DFT results

Crystal & Symmetry & System & Theory & Remark & Result \\
\hline
CaBiTiNbO6 & R3 & - & DFT-r2SCAN & - & ratio of the second-largest to the largest principal plasma energy 0.94; flat-surface absorptance averaged over the solar spectrum 67 %; T_vis (daylight, 10 nm thick film) 71 %; localized surface plasmon resonance quality factor −ε1/ε2 at 633 nm 0.00; reflectance (633 nm) 19 %; polarization contrast in reflectance at 633 nm 20 points \\
trigonal Hf₅N₄ & P3̄m1, no. 164 & - & DFT-r2SCAN & - & ratio of the second-largest to the largest principal plasma energy 0.88; flat-surface absorptance averaged over the solar spectrum 33 %; T_vis (daylight, 10 nm thick film) 44 %; localized surface plasmon resonance quality factor −ε1/ε2 at 633 nm 1.01; reflectance (633 nm) 66 %; polarization contrast in reflectance at 633 nm 17 points \\
Sc4SbSeI4 & P2/m & - & DFT-r2SCAN & - & ratio of the second-largest to the largest principal plasma energy 0.84; flat-surface absorptance averaged over the solar spectrum 69 %; T_vis (daylight, 200 nm thick film) 3 %; localized surface plasmon resonance quality factor −ε1/ε2 at 555 nm 0.00; reflectance (555 nm) 14 %; polarization contrast in reflectance at 555 nm 4 points \\
rhombohedral NiLaO₃ & - & - & DFT-r2SCAN & - & ratio of the second-largest to the largest principal plasma energy 0.97; flat-surface absorptance averaged over the solar spectrum 69 %; T_vis (daylight, 10 nm thick film) 60 %; localized surface plasmon resonance quality factor −ε1/ε2 at 633 nm 0.00; reflectance (633 nm) 28 %; polarization contrast in reflectance at 633 nm 3 points \\
Mg5SiSb & P4/mmm & - & DFT-r2SCAN & - & ratio of the second-largest to the largest principal plasma energy 0.68; flat-surface absorptance averaged over the solar spectrum 33 %; T_vis (daylight, 10 nm thick film) 36 %; localized surface plasmon resonance quality factor −ε1/ε2 at 532 nm 0.31; reflectance (532 nm) 53 %; polarization contrast in reflectance at 532 nm 43 points \\
YGe2 & Cmcm & - & DFT-r2SCAN & - & ratio of the second-largest to the largest principal plasma energy 0.91; flat-surface absorptance averaged over the solar spectrum 41 %; T_vis (daylight, 10 nm thick film) 34 %; localized surface plasmon resonance quality factor −ε1/ε2 at 633 nm 0.27; reflectance (633 nm) 54 %; polarization contrast in reflectance at 633 nm 22 points \\
cubic MgLa₃O & Pm3̄m, no. 221 & - & r2SCAN+rVV10 & - & ratio of the second-largest to the largest principal plasma energy 1; flat-surface absorptance averaged over the solar spectrum 37 %; T_vis (daylight, 200 nm thick film) 0.00 %; localized surface plasmon resonance quality factor −ε1/ε2 at 555 nm 0.79; reflectance (555 nm) 67 %; polarization contrast in reflectance at 555 nm 0 points \\
In3TaS2 & R3m & - & r2SCAN+rVV10 & - & ratio of the second-largest to the largest principal plasma energy 1; flat-surface absorptance averaged over the solar spectrum 28 %; T_vis (daylight, 10 nm thick film) 39 %; localized surface plasmon resonance quality factor −ε1/ε2 at 633 nm 1.14; reflectance (633 nm) 75 %; polarization contrast in reflectance at 633 nm 33 points \\
Rh2Ir & P63/mmc & - & DFT-r2SCAN & - & ratio of the second-largest to the largest principal plasma energy 1; flat-surface absorptance averaged over the solar spectrum 19 %; T_vis (daylight, 10 nm thick film) 10 %; localized surface plasmon resonance quality factor −ε1/ε2 at 633 nm 0.95; reflectance (633 nm) 80 %; polarization contrast in reflectance at 633 nm 5 points \\
trigonal Pd₅NiMg₆ & P3̄m1, no. 164 & - & DFT-r2SCAN & - & ratio of the second-largest to the largest principal plasma energy 0.99; flat-surface absorptance averaged over the solar spectrum 26 %; T_vis (daylight, 10 nm thick film) 40 %; localized surface plasmon resonance quality factor −ε1/ε2 at 633 nm 1.10; reflectance (633 nm) 70 %; polarization contrast in reflectance at 633 nm 1 points \\
La8Mg2P3S6 & P-3m1 & - & r2SCAN+rVV10 & - & ratio of the second-largest to the largest principal plasma energy 1; flat-surface absorptance averaged over the solar spectrum 58 %; T_vis (daylight, 200 nm thick film) 4 %; localized surface plasmon resonance quality factor −ε1/ε2 at 555 nm 0.00; reflectance (555 nm) 18 %; polarization contrast in reflectance at 555 nm 4 points \\
AgPd2Al5O10H2 & R-3m & - & DFT-r2SCAN & - & ratio of the second-largest to the largest principal plasma energy 1; flat-surface absorptance averaged over the solar spectrum 75 %; T_vis (daylight, 200 nm thick film) 10 %; localized surface plasmon resonance quality factor −ε1/ε2 at 555 nm 0.00; reflectance (555 nm) 15 %; polarization contrast in reflectance at 555 nm 3 points \\
Li3Zr3Se4S2 & Fddd & - & DFT-r2SCAN & - & ratio of the second-largest to the largest principal plasma energy 0.96; flat-surface absorptance averaged over the solar spectrum 61 %; T_vis (daylight, 200 nm thick film) 3 %; localized surface plasmon resonance quality factor −ε1/ε2 at 555 nm 0.00; reflectance (555 nm) 19 %; polarization contrast in reflectance at 555 nm 9 points \\
hexagonal In₄CuN₄ & P6̄m2, no. 187 & - & DFT-r2SCAN & only rough, in a semimetal & ratio of the second-largest to the largest principal plasma energy 0.72 \\
trigonal Bi₃PbTe₂ & P3̄m1, no. 164 & - & r2SCAN+rVV10 & - & ratio of the second-largest to the largest principal plasma energy 1; flat-surface absorptance averaged over the solar spectrum 18 %; localized surface plasmon resonance quality factor −ε1/ε2 at 350 nm 3.61; reflectance (350 nm) 85 %; polarization contrast in reflectance at 350 nm 2 points \\
trigonal Ba₂Na₃N & P3̄m1, no. 164 & - & DFT-r2SCAN & - & ratio of the second-largest to the largest principal plasma energy 1; flat-surface absorptance averaged over the solar spectrum 37 %; T_vis (daylight, 10 nm thick film) 80 %; localized surface plasmon resonance quality factor −ε1/ε2 at 633 nm 2.07; reflectance (633 nm) 62 %; polarization contrast in reflectance at 633 nm 47 points \\
LiGa2 & R-3m & - & DFT-r2SCAN & - & ratio of the second-largest to the largest principal plasma energy 0.68; flat-surface absorptance averaged over the solar spectrum 35 %; T_vis (daylight, 10 nm thick film) 24 %; localized surface plasmon resonance quality factor −ε1/ε2 at 350 nm 0.66; reflectance (350 nm) 67 %; polarization contrast in reflectance at 350 nm 0 points \\
orthorhombic BeNiSi & Pnma, no. 62 & - & DFT-r2SCAN & - & ratio of the second-largest to the largest principal plasma energy 0.90; flat-surface absorptance averaged over the solar spectrum 44 %; T_vis (daylight, 10 nm thick film) 18 %; localized surface plasmon resonance quality factor −ε1/ε2 at 532 nm 0.00; reflectance (532 nm) 55 %; polarization contrast in reflectance at 532 nm 14 points \\
rhombohedral TiSe₂ & R3̄m, no. 166 & - & r2SCAN+D4 & only rough, in a semimetal & ratio of the second-largest to the largest principal plasma energy 1 \\
tetragonal Zn₄PtPd₃ & I4/mmm, no. 139 & - & DFT-r2SCAN & - & ratio of the second-largest to the largest principal plasma energy 0.68; flat-surface absorptance averaged over the solar spectrum 32 %; T_vis (daylight, 10 nm thick film) 35 %; localized surface plasmon resonance quality factor −ε1/ε2 at 800 nm 1.08; reflectance (800 nm) 72 %; polarization contrast in reflectance at 800 nm 31 points \\
Na2PtIn & F-43m & - & DFT-r2SCAN & - & ratio of the second-largest to the largest principal plasma energy 1; flat-surface absorptance averaged over the solar spectrum 30 %; T_vis (daylight, 10 nm thick film) 52 %; localized surface plasmon resonance quality factor −ε1/ε2 at 633 nm 1.49; reflectance (633 nm) 74 %; polarization contrast in reflectance at 633 nm 0 points \\
monoclinic Ir₂RuNi₂ & C2/m, no. 12 & - & r2SCAN+rVV10 & - & ratio of the second-largest to the largest principal plasma energy 0.93; flat-surface absorptance averaged over the solar spectrum 24 %; T_vis (daylight, 10 nm thick film) 8 %; localized surface plasmon resonance quality factor −ε1/ε2 at 633 nm 0.45; reflectance (633 nm) 75 %; polarization contrast in reflectance at 633 nm 2 points \\
Ta2NbN4 & I4/mmm & - & r2SCAN+rVV10 & - & ratio of the second-largest to the largest principal plasma energy 1; flat-surface absorptance averaged over the solar spectrum 34 %; T_vis (daylight, 10 nm thick film) 27 %; localized surface plasmon resonance quality factor −ε1/ε2 at 633 nm 0.00; reflectance (633 nm) 68 %; polarization contrast in reflectance at 633 nm 3 points \\
hexagonal WVTiMg₂N₅ & P6₃mc, no. 186 & wavelength: 633, thickness: 10 & DFT-r2SCAN & only rough, in a semimetal & ratio of the second-largest to the largest principal plasma energy 0.59 \\
Pt2ZnGa2Ge & Pnma & - & DFT-r2SCAN & - & ratio of the second-largest to the largest principal plasma energy 0.95; flat-surface absorptance averaged over the solar spectrum 24 %; T_vis (daylight, 10 nm thick film) 47 %; localized surface plasmon resonance quality factor −ε1/ε2 at 800 nm 2.45; reflectance (800 nm) 87 %; polarization contrast in reflectance at 800 nm 3 points \\
tetragonal Zn₄Cu₃Pd & I4/mmm, no. 139 & - & DFT-r2SCAN & - & ratio of the second-largest to the largest principal plasma energy 1; flat-surface absorptance averaged over the solar spectrum 18 %; T_vis (daylight, 10 nm thick film) 56 %; localized surface plasmon resonance quality factor −ε1/ε2 at 800 nm 5.10; reflectance (800 nm) 94 %; polarization contrast in reflectance at 800 nm 2 points \\
monoclinic Hf₆N₅ & C2/m, no. 12 & - & DFT-r2SCAN & - & ratio of the second-largest to the largest principal plasma energy 1; flat-surface absorptance averaged over the solar spectrum 35 %; T_vis (daylight, 10 nm thick film) 19 %; localized surface plasmon resonance quality factor −ε1/ε2 at 633 nm 0.38; reflectance (633 nm) 66 %; polarization contrast in reflectance at 633 nm 8 points \\
orthorhombic ScLaTe₆ & Pmmn, no. 59 & - & r2SCAN+rVV10 & - & ratio of the second-largest to the largest principal plasma energy 1; flat-surface absorptance averaged over the solar spectrum 43 %; T_vis (daylight, 10 nm thick film) 51 %; localized surface plasmon resonance quality factor −ε1/ε2 at 1064 nm 2.49; reflectance (1064 nm) 70 %; polarization contrast in reflectance at 1064 nm 64 points \\
cubic BiLa₈Se₇ & Fm3̄m, no. 225 & - & DFT-r2SCAN & - & ratio of the second-largest to the largest principal plasma energy 1; flat-surface absorptance averaged over the solar spectrum 52 %; T_vis (daylight, 10 nm thick film) 65 %; localized surface plasmon resonance quality factor −ε1/ε2 at 633 nm 0.00; reflectance (633 nm) 16 %; polarization contrast in reflectance at 633 nm 0 points \\
NiAs-type NiTe & P6₃/mmc, no. 194 & - & r2SCAN+rVV10 & - & ratio of the second-largest to the largest principal plasma energy 0.81; flat-surface absorptance averaged over the solar spectrum 31 %; localized surface plasmon resonance quality factor −ε1/ε2 at 350 nm 0.00; reflectance (350 nm) 40 %; polarization contrast in reflectance at 350 nm 1 points \\
ZnGa & I41md & - & DFT-r2SCAN & - & ratio of the second-largest to the largest principal plasma energy 1; flat-surface absorptance averaged over the solar spectrum 19 %; T_vis (daylight, 10 nm thick film) 8 %; localized surface plasmon resonance quality factor −ε1/ε2 at 633 nm 0.77; reflectance (633 nm) 78 %; polarization contrast in reflectance at 633 nm 15 points \\
trigonal Hf₂BaN₃ & P3̄m1, no. 164 & - & DFT-r2SCAN & - & ratio of the second-largest to the largest principal plasma energy 1; flat-surface absorptance averaged over the solar spectrum 55 %; T_vis (daylight, 10 nm thick film) 86 %; localized surface plasmon resonance quality factor −ε1/ε2 at 633 nm 0.00; reflectance (633 nm) 15 %; polarization contrast in reflectance at 633 nm 3 points \\